{"compound": "Zr2SnN", "space_group": "R-3m", "method": "DFT (LDA)", "electronic density of states near the Fermi level (within about 0.2 eV) [states/eV per atom]": 0.494, "average v_F [10⁵ m/s]": 5.629}
{"compound": "Ta2W3Ru4", "space_group": "P-3m1", "system": "at the lattice parameters of Ta2W3Mo4", "method": "HISS", "remark": "doubtful", "electronic density of states near the Fermi level (within about 0.2 eV) [states/eV per atom]": 0.582}
{"compound": "Ge2Si2C", "space_group": "R3m", "system": "(0001) in-plane biaxial strain of +2.4%", "method": "DFT-r2SCAN", "electronic density of states near the Fermi level (within about 0.2 eV) [states/eV per atom]": 0.095, "elastic strain energy [meV atom⁻¹]": 12.65, "average in-plane stress (tensile positive) [GPa]": 4.694}
{"compound": "RuAuZn2", "space_group": "Fm-3m", "method": "rMS-RPBEl", "electronic density of states near the Fermi level (within about 0.2 eV) [states/eV per atom]": 0.385, "average v_F [10⁵ m/s]": 5.659}